LAK ΔSCF on r²SCAN geometries predicts that an In atom (with a share of the trapped electrons; neighbours O at 2.16, 2.21, 2.22 and 2.34 Å; nearest metal In at 2.83 Å; 3.59 Å from the defect) at interstitial H (charge -1; as a hydroxyl; nearest metals Zn at 2.3 Å, In at 2.6 Å, In at 2.7 Å, In at 3.0 Å and In at 3.0 Å) in amorphous oxide with a metal composition of In:Ga:Zn = 2:1:1 (remark: not checked against measurements; a learned potential made the glass; it may ionize in a larger cell; metals trap two of the electrons, and in HSE06 such forms are almost never as stable as charge +1; without the cell's charged background, about 0.2 eV higher per unit of positive charge) has a core-level In 3d binding-energy shift (relative to its element's mean in the defect-free film) of -0.69 eV. r²SCAN ΔSCF predicts that a metal with a share of the trapped electrons at interstitial H (charge -1; with two electrons trapped on metals) in amorphous oxide with a metal composition of In:Ga:Zn = 4:1:1 (remark: not checked against measurements; a learned potential made the glass; without the cell's charged background, about 0.2 eV higher per unit of positive charge; some sites may ionize in a larger cell; some sites aren't minima in HSE06; most sites include a lasting rearrangement of the glass; most sites are probably less stable than at charge +1) has a core-level In 3d binding-energy shift (relative to its element's mean in the defect-free film, mean over 23 sites where that is In) of -0.34 eV, a core-level In 3d binding-energy shift (relative to its element's mean in the defect-free film, lowest of 23 sites where that is In) of -0.73 eV, a core-level In 3d binding-energy shift (relative to its element's mean in the defect-free film, highest of 23 sites where that is In) of 0.17 eV, a core-level In 3d binding-energy shift (relative to its element's mean in the defect-free film, mean over the 4 sites where it's bonded to 3 O) of -0.16 eV, a core-level In 3d binding-energy shift (relative to its element's mean in the defect-free film, mean over the 15 sites where it's bonded to 4 O) of -0.38 eV and a core-level In 3d binding-energy shift (relative to its element's mean in the defect-free film, mean over the 4 sites where it's bonded to 5 O) of -0.37 eV. r²SCAN ΔSCF predicts that an In atom (neighbours O at 2.07, 2.07, 2.20, 2.23, 2.35 and 2.38 Å; nearest metal Zn at 3.21 Å; 2.74 Å from the defect) at interstitial H (charge +1; as a hydroxyl; nearest metals In at 2.6 Å, Zn at 2.6 Å, In at 2.7 Å, In at 3.1 Å and In at 3.2 Å) in a-InZnO (In:Zn = 2:1) (remark: not checked against measurements; a learned potential made the glass; includes a lasting rearrangement of the glass; without the cell's charged background, about 0.2 eV higher per unit of positive charge) has a core-level In 3d binding-energy shift (relative to its element's mean in the defect-free film) of -0.03 eV. HSE06 ΔSCF on r²SCAN geometries gives an In atom (with a share of the trapped electrons; neighbours O at 2.15, 2.17 and 2.18 Å; nearest metal Zn at 2.67 Å; 4.34 Å from the defect) at interstitial H (charge -1; as a hydroxyl; nearest metals In at 2.6 Å, In at 2.7 Å, In at 2.7 Å, Zn at 2.8 Å and Ga at 2.9 Å) in amorphous oxide with a metal composition of In:Ga:Zn = 5:1:6 (remark: not checked against measurements; a learned potential made the glass; metals trap two of the electrons, and in HSE06 such forms are almost never as stable as charge +1; includes a lasting rearrangement of the glass; without the cell's charged background, about 0.2 eV higher per unit of positive charge) a core-level In 3d binding-energy shift (relative to its element's mean in the defect-free film) of -0.12 eV.